- TiMnSb (P4/nmm): GAM frequency of the lowest Γ-point optical mode (negative values denote imaginary frequencies) 114.4 1/cm
- Bi2Ti4O11 (P-1), P substituting for O (site 5 of 6), 1 in 22: HSE06 unit-cell parameter a 14.91 angstrom, unit-cell edge length b 3.888 angstrom, cell parameter along the c axis 10.35 angstrom, avg. dopant–NN distance (3 neighbors) 2.198 angstrom, change in average atomic volume 6.048 %
- BeAg2SnS4 (I-42m): HSE06 unit-cell parameter a 5.253 angstrom, cell parameter along the c axis 12.31 angstrom, density ρ 4.612 g/cc, average nearest-neighbour interatomic distance 2.278 angstrom, minimum interatomic distance 2.135 angstrom
- Sn₆CuNi (R3̄, no. 148), substitutional Pd on the Ni site (Pd_Ni), substitution level 1/4: rVV10 D(E) averaged from about 0.4 eV below to about 0.4 eV above E_F 0.454 states/eV per atom
- AuPdSrAs₂, (100) surface slab, ~9 Å thick, indexed on the ordered crystal's axes: PBEsol D(E) averaged from about 0.2 eV below to about 0.2 eV above E_F 0.406 states/eV per atom
- Os₃CoV₄ (Im3̄m, no. 229): OFR2 (remark: doubtful: it includes the strain energy of another functional's geometry) mixing enthalpy with respect to Pm3̄m VCo and Pm3̄m VOs -27.07 meV atom⁻¹
- Ga₃AgCa₂Ge₄ (C222, no. 21), substitutional Sn on the Ga site (Sn_Ga) (4-fold site), substitution level 1/9: MACE-MPA-0 (machine-learned potential) (remark: doubtful) ΔE_sub 0.45 eV
- HgK₂Cs₂Sb₂ (R3̄m, no. 166), (112̄0) facet, film thickness 6.1 Å: LDA E_vac − E_VBM 2.02 eV